First-principles data

Within DD-PBE0 on HSE06 geometries, the V_O–Si_Al center in α-Al2O3 (charge -2, spin 1/2, about C1 symmetry, nucleus: Al with 5 O at 1.79 to 2.16 Å, 2.33 Å from the atom with the most spin) (remark: the isotropic part lacks core polarization) is found to have an isotropic ²⁷Al hyperfine coupling a of 109 MHz and an axial ²⁷Al hyperfine coupling b (A∥ = a + 2b) of 6.03 MHz.